{"formula": "isolated slab with 4 metal-atom layers built from bulk P21/c Hf0.5Zr0.5O2 in the (011) orientation", "case": "Hf and Zr in alternate planes, bare", "xc": "r2SCAN+rVV10", "remark": "not checked against measurements", "surface energy (mean of both faces) [J/m2]": 1.82, "E − E(bulk monoclinic P21/c) [meV per cation]": 1065.2, "absolute value of the vacuum-level discontinuity across the film [eV]": 0.00}
{"formula": "I41/amd TiO2 (anatase) as a freestanding (101) slab 4 cation layers thick", "case": "2×1 cell, with 2 × (O added as a peroxide) on each face per 39 Å² cell", "xc": "r2SCAN on r2SCAN+rVV10 geometries", "remark": "not checked against measurements", "surface energy (mean of both faces, relative to the crystal and free O2 at 0 K) [J/m2]": 1.29, "reaction energy per O added to the bare film as a peroxide from O2 (negative if favourable) [eV]": 0.754, "absolute value of the vacuum-level discontinuity across the film [eV]": 0.01}